hybrid DFT (HSE06) gives cubic perovskite TlNiF3 ((110)-plane biaxial strain: -1%) a volume of 13.8 Å³/atom. DFT-PBEsol gives PbSiP2 [I-42d] a volume of 21.8 Å³/atom. DFT (r2SCAN) gives CsCuF6 [R-3] (on the lattice of CsAuF6) (remark: doubtful) a CBM effective mass of 4.27 m0. rSCAN predicts that KSnSb [P63mc, no. 186] has a calculated min. direct gap of 0.531 eV. WC gives BiScCl6 [R-3, no. 148] (remark: doubtful: it includes the strain energy of another functional's geometry) a formation energy of -1.56 eV/atom. r2SCAN+D3(BJ)-ATM predicts that 4H-GeC [P63mc, no. 186] (uniaxial strain ∥ [0001]: -4.5%, transverse dimensions constant) has a wavenumber of the lowest-lying optical phonon at the Brillouin zone centre (negative if imaginary) of 122.5 cm^-1, a one-third of the trace of the high-frequency dielectric tensor of 7.327, a n_avg (long-wavelength limit, mean over directions) of 2.707 and a birefringence Δn (n_e − n_o) of -0.059. SevenNet-0 (machine-learned potential) gives Pt2Cu4Al9 [P-3m1] a formation energy of -0.49 eV/atom. optB88-vdW gives r-BN [R3m] (at 3 GPa) a CBM effective mass of 0.49 m0. hybrid DFT (HSE06) predicts that Ge6SnTe8 [R-3, no. 148] has a calculated energy band gap of 0.25 eV. r2SCAN+rVV10 gives orthorhombic KAlO2 ((001)-plane biaxial strain: -0.8%) a CBM effective mass of 0.43 m0. HSEsol gives phi-AgIn2 [I4/mcm] (+1.5% uniaxial strain along [110]) a calculated energy band gap of 0.00 eV. Experiment gives unstrained AgIn2 (C16, I4/mcm) a band gap of 0 eV (a metal, no gap). rVV10 predicts that NbW3Se5Te3 [P3m1, no. 156] (-1.5% strain applied along the [0001] axis) has an electronic DOS in a window of about ±0.4 eV centered on the Fermi energy of 0.276 states/eV per atom, a strain energy E_s of 0.939 meV/atom and an applied uniaxial stress (σ > 0 for tension) of -0.915 GPa.